compound	case	method	average distance from ruthenium to the bound phosphoryl oxygen [Å]	mean bond length ⟨Ru–OH⟩ [Å]	average Ru–OH₂ bond length [Å]	count of donated hydrogen bonds to outer-sphere water	number of hydrogen bonds accepted from outer-sphere water molecules
[Ru(H2PO4)(OH)3(H2O)2](aq)	octahedral, triplet, ligand bound by 1 phosphoryl O, protonated at phosphoryl O ×2; ligand, in any protonation state: phosphate	B3LYP-D4/C-PCM with 12 explicit outer waters	2.034	1.937	2.122	7	6